Computed values

GdLaO3 (space group P6_3/mmc) by hybrid DFT (HSE06) => calculated band gap 3.94 eV
Cu3Ag6In2 (space group C2/m) by MS1 => calculated band gap 0.00 eV
Rb2TlAuH6 (space group Fm-3m) by DFT (r2SCAN) => calculated band gap 0.00 eV
α-SnSe (space group Pnma), +3.38% shear strain between [010] and [001] by r2SCANh => calculated band gap 1.24 eV [experiment: unstrained SnSe (orthorhombic, Pnma): band gap = 0.9 eV]
trirutile iron(III) tellurate by optB88-vdW => calculated band gap 0.00 eV
W2Ir3Ru3 (space group P-3m1), on the lattice of Nb2Ir3Ru3 by DFT-PBEsol => calculated band gap 0.00 eV
Zr8Ir5RhCo2 (space group Cm) by hybrid DFT (HSE06) => calculated band gap 0.00 eV
NaSbSe2 (space group R-3m) by HSEsol => calculated band gap 1.09 eV [experiment: NaSbSe2 (Fm-3m): band gap = 1.3 eV (298 K, approximate)]
C50H48N6Se2 (space group P-1) by PBE0 => calculated band gap 1.77 eV
Cs2TaOBr5 (space group I4mm), on the lattice of Cs2TaOCl5 by GW (G0W0 from HSE06) => calculated band gap 4.50 eV
KNaTa2O6 (space group Amm2) by vdW-DF-C09 => calculated band gap 2.08 eV
Ir2Co3Ag (space group P3m1) by OFR2 => calculated band gap 0.00 eV